First-principles data

Within r2SCAN meta-GGA, ScHfZnIn in P4mm is found to have a Vzz at the Sc nucleus of 0.84 ×10²¹ V/m², a quadrupole asymmetry parameter for scandium of 0.00, an unsigned quadrupole coupling constant (QCC) of Sc of 4.47 MHz, a highest-frequency Sc NQR line of 0.958 MHz, a Vzz at the Hf nucleus of 16.2 ×10²¹ V/m² and a quadrupole asymmetry parameter for hafnium of 0.00. Within r2SCAN+rVV10, C13H9ClFNO in Cc is found to have a Vzz at the F nucleus of 27.4 ×10²¹ V/m² and a quadrupole asymmetry parameter for fluorine of 0.20. MgPdZn2 in I4/mmm was studied in r2SCAN meta-GGA, where its Vzz at the Mg nucleus equals 1.44 ×10²¹ V/m², its quadrupole asymmetry parameter for magnesium equals 0.00, its unsigned quadrupole coupling constant (QCC) of Mg equals 6.92 MHz, its highest-frequency Mg NQR line equals 2.08 MHz, its Vzz at the Pd nucleus equals -4.88 ×10²¹ V/m² and its quadrupole asymmetry parameter for palladium equals 0.00. orthorhombic PrCrO3 was studied in r2SCAN+U, where its Vzz at the Cr nucleus equals 0.173 ×10²¹ V/m², its quadrupole asymmetry parameter for chromium equals 0.78, its unsigned quadrupole coupling constant (QCC) of Cr equals 0.626 MHz and its highest-frequency Cr NQR line equals 0.344 MHz.